{"compound": "hexagonal perovskite cesium magnesium chloride", "system": "(0001) biaxial strain, ε = +1%", "method": "LDA", "hole effective mass (harmonic mean over directions) [m_0]": 1.594, "E_strain [meV atom⁻¹]": 0.394, "mean in-plane stress σ_∥ (positive = tensile) [GPa]": 0.524}